Simulation summary

Compound & Case & Functional & Remark & Workfunction [eV] \\
\hline
WMoO6 & sheet, +3% biaxial strain in its plane & DFT-PBEsol & doubtful & 7.91 \\
WReSe4 & sheet, on the lattice of WReS4 & DFT-r2SCAN & - & 4.19 \\
In2Te3 & two-dimensional structure & DFT-r2SCAN & - & 5.65 \\
PbGeAs2 & sheet & DFT-PBEsol & doubtful & 4.03 \\
SnGeS2TeSe & two-dimensional structure, uniaxial ΔL/L0 = +3% along the in-plane direction orthogonal to a shortest lattice vector & rSCAN & - & 5.46 \\
WSnS4 & two-dimensional structure & DFT-PBEsol & - & 5.55 \\
ZrTe2 & two-dimensional structure, uniaxial strain of +0.5% parallel to the shortest primitive vector & DFT-PBE & - & 4.89 \\
NbW2S6 & two-dimensional structure, strained +1% along both in-plane axes & r2SCAN+rVV10 & - & 5.96 \\
ZrSeTe & sheet, -2% biaxial strain in its plane & DFT (LDA) & doubtful & 5.14 \\
TiSnSe4 & sheet, +0.8% biaxial strain in its plane & DFT-PBE & - & 5.86 \\
Sn2Pt2S4Te3Se & two-dimensional structure & DFT-PBE & doubtful & 4.66 \\
NbWSe4 & sheet, on the lattice of NbWS4 & DFT-r2SCAN & - & 5.53 \\